First-principles data

Within DFT (r2SCAN), Mn3MgLiSi8B48 [Pm] is found to have a density of 2.77 g/cm³, a cohesive energy of 5.79 eV/atom and a states at Fermi level of 0.092 per eV per atom.

PdFe2Mn [Pmma] was studied in DFT (r2SCAN), where its density equals 8.41 g/cm³, its energy above competing phases equals 105 meV/atom, its cohesive energy equals 4.33 eV/atom and its states at Fermi level equals 0.52 per eV per atom.

Within DFT (r2SCAN), Ir2Fe3Y [P6/mmm] is found to have a density of 10.82 g/cm³, an energy above competing phases of 166 meV/atom, a cohesive energy of 5.67 eV/atom and a states at Fermi level of 0.93 per eV per atom.

Within r2SCAN+rVV10, NiP2Se7 [C2/m] is found to have a density of 4.51 g/cm³, an energy above competing phases of 33 meV/atom and a cohesive energy of 3.22 eV/atom.

Within DFT (r2SCAN), VHf2N4 [P63/mmc] is found to have a density of 9.48 g/cm³, an energy above competing phases of 69 meV/atom, a cohesive energy of 6.79 eV/atom and a states at Fermi level of 0.48 per eV per atom.

Within LAK, CaCsP [P4/nmm] is found to have a density of 3.22 g/cm³ and an energy above competing phases of -113 meV/atom.

Within r2SCAN+U, MnCuLaSrO6 [R3] is found to have a density of 6.44 g/cm³ and an energy above competing phases of 43 meV/atom.

Within DFT (r2SCAN), TaMg4N4 [R-3m] is found to have a density of 4.67 g/cm³, an energy above competing phases of 188 meV/atom, a cohesive energy of 4.72 eV/atom and a states at Fermi level of 0.08 per eV per atom.

HfCa4As4 [P-1] was studied in DFT (r2SCAN), where its density equals 4.54 g/cm³, its energy above competing phases equals 44 meV/atom, its cohesive energy equals 4.23 eV/atom and its states at Fermi level equals 0.02 per eV per atom.

Al2MgSiN4 [Pc] was studied in DFT (r2SCAN), where its density equals 3.22 g/cm³, its energy above competing phases equals 27 meV/atom and its cohesive energy equals 5.57 eV/atom.

AuCo3 [Pccm] was studied in DFT (r2SCAN), where its density equals 12.27 g/cm³, its energy above competing phases equals 18 meV/atom, its cohesive energy equals 4.38 eV/atom and its states at Fermi level equals 0.77 per eV per atom.

AgSc2O6P [P212121] was studied in r2SCAN+rVV10, where its density equals 4.55 g/cm³, its energy above competing phases equals 74 meV/atom and its cohesive energy equals 6.10 eV/atom.

Within r2SCAN+rVV10, Ga2Zn2MnP4 [P2221] is found to have a density of 4.44 g/cm³, an energy above competing phases of 15 meV/atom and a cohesive energy of 3.43 eV/atom.

Ti3Sb4 [I-43d] was studied in r2SCAN+rVV10, where its density equals 7.06 g/cm³, its cohesive energy equals 3.96 eV/atom and its states at Fermi level equals 0.433 per eV per atom.

Zn2Ba3O5 [Pbcn] was studied in DFT (r2SCAN), where its density equals 5.94 g/cm³, its energy above competing phases equals 45 meV/atom and its cohesive energy equals 4.66 eV/atom.

Within DFT (r2SCAN), VTiAgO5 [Pnma] is found to have a density of 4.51 g/cm³, an energy above competing phases of 24 meV/atom and a cohesive energy of 5.69 eV/atom.

Within r2SCAN+U, Fe16Mn7O32 [P-1] is found to have a density of 4.85 g/cm³.

Within DFT (r2SCAN), Bi3PbPt4HfSc3 [P-43m] is found to have a density of 11.77 g/cm³, an energy above competing phases of 23 meV/atom, a cohesive energy of 5.21 eV/atom and a states at Fermi level of 0.01 per eV per atom.

Within DFT (r2SCAN), Mo2SnBa2N4 [Immm] is found to have a density of 4.73 g/cm³, an energy above competing phases of 271 meV/atom, a cohesive energy of 4.75 eV/atom and a states at Fermi level of 0.19 per eV per atom.

MoYSe3 [C2/m] was studied in r2SCAN+rVV10, where its density equals 5.94 g/cm³, its energy above competing phases equals 171 meV/atom and its cohesive energy equals 4.95 eV/atom.

FeLi2Ge [F-43m] was studied in DFT (r2SCAN), where its density equals 4.43 g/cm³, its energy above competing phases equals 159 meV/atom, its cohesive energy equals 3.06 eV/atom and its states at Fermi level equals 0.41 per eV per atom.

Within r2SCAN+U+rVV10, Fe3S2I5 [I-4] is found to have a density of 4.17 g/cm³ and an energy above competing phases of 157 meV/atom.

Mo6AlNiMg3N12 [P312] was studied in DFT (r2SCAN), where its density equals 6.68 g/cm³, its energy above competing phases equals 31 meV/atom, its cohesive energy equals 5.39 eV/atom and its states at Fermi level equals 0.11 per eV per atom.

Within DFT (r2SCAN), Fe2ScSmSi2 [P4/nmm] is found to have a density of 5.75 g/cm³, an energy above competing phases of 69 meV/atom and a states at Fermi level of 0.49 per eV per atom.

Cu15O20As2 [P1] was studied in DFT (r2SCAN), where its density equals 5.66 g/cm³, its energy above competing phases equals 58 meV/atom and its cohesive energy equals 4.09 eV/atom.

Au3MoP2 [Pm] was studied in r2SCAN+rVV10, where its density equals 12.90 g/cm³, its energy above competing phases equals 46 meV/atom and its cohesive energy equals 4.33 eV/atom.

Within DFT (r2SCAN), W2Fe8Si5 [P42/mnm] is found to have a density of 8.75 g/cm³, a cohesive energy of 5.23 eV/atom and a states at Fermi level of 0.502 per eV per atom.

Within r2SCAN+U+rVV10, NiSb3O6 [P-1] is found to have a density of 5.98 g/cm³ and an energy above competing phases of 43 meV/atom.

Within r2SCAN+U, Ni5HgO6 [R-3m] is found to have a density of 7.97 g/cm³ and an energy above competing phases of 20 meV/atom.

Within DFT-PBEsol, Ti5Hf2 [R-3m] is found to have a density of 7.84 g/cm³, an energy above competing phases of 64 meV/atom and a states at Fermi level of 0.97 per eV per atom.

CuCoAuSe3 [Pm] was studied in r2SCAN+rVV10, where its density equals 8.91 g/cm³, its energy above competing phases equals 71 meV/atom, its cohesive energy equals 3.70 eV/atom and its states at Fermi level equals 0.34 per eV per atom.

Within DFT (r2SCAN), La7B [P-31m] is found to have a density of 5.97 g/cm³, a cohesive energy of 4.29 eV/atom and a states at Fermi level of 0.85 per eV per atom.